When NbMoN [P4/nmm] (+2% biaxial strain in the (001) plane, other dimensions held) is calculated with MACE-MPA-0 (machine-learned potential), the energy relative to the unstrained cell is 17.58 meV/atom and the mean in-plane stress, positive in tension is 10.47 GPa.

We ran PET-OMat-S (machine-learned potential) on In6P3AsSb2 [P3m1] (-1.5% uniaxial strain along [1-100], other dimensions held) (remark: without LO-TO splitting) and found that its highest zone-center phonon is 300 cm⁻¹.

When zinc blende aluminum phosphide [F-43m] is calculated with PET-OMat-S+D3(BJ) (machine-learned potential), the volume is 20.3 Å³ per atom.

When LiMgGaO3 [Imm2] is calculated with r²SCAN, the electron effective mass is 0.36 electron masses.

When H3SBr [R3m] (+1.5% uniaxial strain parallel to [1-100]) is calculated with PBEsol+D4, the volume is 14.3 Å³ per atom.

When CaInGeH [P3m1] is calculated with PBEsol (remark: doubtful), the mean electronic relative permittivity is 17.47 and the long-wavelength refractive index (mean over directions) is 4.179.

We ran HSE06 on TiNbAlC [P-3m1] and found that its density of states within about 0.2 eV of the Fermi level is 0.226 states/eV per atom.

We ran r2SCAN+SOC on La2Y3LiS8 [P1] and found that its electron effective mass is 0.75 electron masses.